Simulation summary

Calculations on an O atom (bonded to 3 In and 1 Ga at 1.90 to 2.32 Å) in amorphous InGaZnO4 of low density (5.53 g/cm³) (defect-free, quenched sample 1) with LAK on r2SCAN geometries (remark: such values missed their lab check; a learned potential made the glass) yield a ¹⁷O C_Q of -2.78 MHz. Calculations on an O atom (in C2H7O3Si; bonded to H and Si; accepting an H bond from O, donating an H bond to O) of the adsorbed product of the step O-Si(nPr)(OMe)2* + H2O → O-Si(OH)(OMe)2* + C3H8 (earlier: Si(nPr)(OMe)3 binds at O-H and loses OMe as MeOH) on α-cristobalite SiO2(101) with 4.9 single silanols per nm² (coverage 0.61 per nm²) with r2SCAN ΔSCF on r2SCAN+rVV10 geometries (remark: its lab check passed, but had no case like this; the product may have lower forms) yield an EB(O 1s) (adsorbate-free surface E_vac = 0, calibrated to one experimental line) of 538.51 eV, a binding energy offset of the oxygen 1s photoemission peak from the substrate's own peak of 0.54 eV, an O 1s core-level shift excluding final-state screening, relative to the same line of the substrate of 0.08 eV and a relaxation contribution to the O 1s chemical shift with respect to the substrate peak of 0.46 eV.